Simulation summary

We ran r2SCAN with half a core hole on an O atom (neighbours In at 2.07 Å (which has 5 O), In at 2.13 Å (6 O), In at 2.15 Å (5 O)) in low-density a-InGaZnO4 model with ρ = 5.24 g·cm⁻³ (defect-free, quenched sample 6, 1 eV broadening, energy scale calibrated to ZnO's measured peak) (remark: not checked against measurements; a learned potential made the glass) and found that its maximum cross-section σ_max of the 1st of 4 O K-edge absorption peaks is 0.98 Mb, its O K-edge XAS peak cross-section (peak 2 of 4) is 0.87 Mb, its maximum cross-section of the 3rd of 4 peaks in the O K-edge absorption spectrum is 0.76 Mb and its O K-edge NEXAFS peak height (absolute cross section, 4th of 4 peaks) is 0.46 Mb.